Simulation summary

PBEsol gives Na2Cu2ZrSe4 [C2/m] a lowest zone-center optical phonon frequency (negative if imaginary) of 50.22 cm-1.
r2SCAN predicts that CaO2 [Immm] has a lowest zone-center optical phonon frequency (negative if imaginary) of 235.3 cm-1, a lattice thermal conductivity at room temperature, averaged over x, y and z of 13.84 W m⁻¹ K⁻¹ and an orientation-averaged phonon thermal conductivity at room temperature for isotopically pure material of 13.98 W m⁻¹ K⁻¹.
HSE12 gives TiPd3Au2 [Cmmm] a lowest zone-center optical phonon frequency (negative if imaginary) of 82.40 cm-1.
PBEsol gives Cu2CdPbSTe3 [Cm] a lowest zone-center optical phonon frequency (negative if imaginary) of 42.47 cm-1.